r²SCAN on r²SCAN+rVV10 geometries run on bare W(110), C atom (in C5H5; bonded to H and 2 C, and to W of the surface; C-C 1.47 to 1.49 Å, C-surface W 2.14 Å; one of 2 alike) of the adsorbed product of the step RuCp2 → Ru(C5H5)* + C5H5*, coverage 0.88 per nm² (remark: the product may have lower forms) finished: ground-state QTAIM charge of C = -0.27 e, Bader charge on C in the core-hole state, including the charge of the hole = -1.21 e, Bader electrons gained by the adsorbate upon core-hole creation (overestimates the charge transfer) = 0.88, range (max − min) of C 1s shifts over like atoms in the initial-state approximation = 0.09 eV
rev-vdW-DF2 with spin-orbit coupling run on a 4-layer stack of MoS2 in AbA CaC AcA CaC stacking, sites lettered from the bottom, anions in capitals (remark: not checked against measurements) finished: zone-center VBM energy with the top-side vacuum level set to zero = -5.553 eV, contribution of layer 1 from the bottom to the valence band maximum = 16 %, contribution of layer 2 from the bottom to the valence band maximum = 44 %, contribution of layer 3 from the bottom to the valence band maximum = 32 %, contribution of layer 4 from the bottom to the valence band maximum = 7 %, E_CBM at wave vector 0.53 × ΓK w.r.t. the vacuum above the top surface = -4.583 eV
r²SCAN run on O-site N in amorphous In-Zn mixed oxide ([In]:[Zn] = 1:1) (remark: a learned potential made the glass; not checked against measurements, and a related check on crystals missed; a single hole may be bound too weakly) finished: standard deviation of the (+1/0) charge transition level over sites = 0.35 eV, standard deviation of the (0/-1) charge transition level over sites = 0.24 eV, SD over sites of the (+1/0) CTL above the VBM = 0.39 eV, SD over sites of the (0/-1) CTL above the VBM = 0.27 eV
ωB97M-V//ωB97X-D3(BJ) run on gaseous FeBr(CO)2, name: bromodicarbonyliron (remark: a ground state's spin is unsure) finished: electronic spin-state splitting E_doublet − E_quartet = 0.43 eV
r²SCAN-D4//ωB97X-D3(BJ) run on gas-phase dissociative electron attachment e⁻ + AlCl(NHMe) → AlCl⁻ + NHMe (remark: not checked against measurements) finished: thermochemical threshold at 0 K = 1.98 eV
r²SCAN + Boltzmann transport with a constant mean free path run on ScRe2 (space group P63/mmc), r2SCAN structure (remark: not checked against measurements) finished: transverse ordinary magnetoresistance Δρ/ρ0 (three-axis mean, B × mean free path = 100 T·nm) = 1.7 %, transverse ordinary magnetoresistance Δρ/ρ0 (three-axis mean, B × mean free path = 1000 T·nm) = 43 %, orbital magnetoresistance with field parallel to current (average of three axes, B times mean free path = 100 T nm) = 0.61 %, orbital magnetoresistance with field parallel to current (average of three axes, B times mean free path = 1000 T nm) = 10 %
HSE06 (relaxed in HSE06) run on O at an interstitial site in low-density amorphous InGaZnO4, ρ = 4.75 g cm⁻³, site-averaged (remark: a learned potential made the glass; not checked against measurements, and a related check on crystals missed; the RPA puts such levels lower in energy) finished: trap depth Ec − Et (0/-2) = 1.14 eV
PBE0-D3(BJ)//ωB97X-D3(BJ) run on gaseous GaMe(NH3), name: ammine(methyl)gallium (remark: not checked against measurements) finished: first vertical ionization energy = 6.88 eV, adiabatic ionisation energy = 6.54 eV